| Formula | System | Method | Remark | Core-level Y 3d5/2 binding energy (from the vacuum level of the adsorbate-free surface, calibrated to one measured line) [eV] |
|---|---|---|---|---|
| surface-hydroxylated bixbyite-structured Y2O3(111) bearing 3.1 bridge-bonded OH per nm² | surface Y atom (bonded to 6 O, and to O of the adsorbate; 1.5 Å below the adsorbate-free surface's top heavy atom; one of 2 alike) beside reacted HCOOH (split into CHO2 (on Y) and H (on O)), coverage 0.52 per nm² | r²SCAN ΔSCF on r²SCAN+rVV10 geometries | its lab check passed, but had no case like this; its calibration, in a metal, may not carry over; other products may be lower; less sure for a transition metal in a compound | 160.45 |